Task: estimate the Boltzmann transport with scattering in proportion to the density of states (r2SCAN's bands fitted to HSE06's, with spin-orbit coupling) result for Mg3Se4Zn (#31) (temperature: 900, bands: hse06, doping: 19).
Answer: thermopower at n = 10¹⁹ cm⁻³ and T = 900 K with a scattering rate proportional to the density of states -185 μV/K and thermoelectric power for 10¹⁹ holes/cm³ at 900 K in the DOS scattering model 450 μV/K

Task: estimate the Boltzmann transport with scattering in proportion to the density of states (r2SCAN's bands fitted to HSE06's, with spin-orbit coupling) result for Pb2SeS (R-3m) (temperature: 900, bands: hse06, doping: 19).
Answer: thermopower at n = 10¹⁹ cm⁻³ and T = 900 K with a scattering rate proportional to the density of states -123 μV/K and thermoelectric power for 10¹⁹ holes/cm³ at 900 K in the DOS scattering model 105 μV/K

Q: What does Boltzmann transport with scattering in proportion to the density of states (r2SCAN's bands fitted to HSE06's, with spin-orbit coupling) give for Ga2SiTe (#122) (temperature: 900, bands: hse06, doping: 19)?
A: The thermopower at n = 10¹⁹ cm⁻³ and T = 900 K with a scattering rate proportional to the density of states is -415 μV/K and the thermoelectric power for 10¹⁹ holes/cm³ at 900 K in the DOS scattering model is 289 μV/K.

Task: estimate the Boltzmann transport with scattering in proportion to the density of states (r2SCAN's bands fitted to HSE06's, with spin-orbit coupling) result for Sb3ScTe6 (#166) (temperature: 900, bands: hse06, doping: 19).
Answer: thermopower at n = 10¹⁹ cm⁻³ and T = 900 K with a scattering rate proportional to the density of states -382 μV/K and thermoelectric power for 10¹⁹ holes/cm³ at 900 K in the DOS scattering model 393 μV/K